G0W0@ωB97X-D3(BJ)//ωB97X-D3(BJ) predicts that gaseous Ge(O)H2 (name: dihydridooxogermanium) (remark: not checked against measurements) has a binding energy of the occupied level numbered 6 from the HOMO, degenerate sets counted once of 28.0 eV. G0W0@ωB97X-D3(BJ)//ωB97X-D3(BJ) predicts that gaseous BO(OH) (name: hydroxooxoboron) (remark: not checked against measurements) has a binding energy of the occupied level numbered 6 from the HOMO, degenerate sets counted once of 21.1 eV, a binding energy of the occupied level numbered 7 from the HOMO, degenerate sets counted once of 30.4 eV and a binding energy of the occupied level numbered 8 from the HOMO, degenerate sets counted once of 34.2 eV.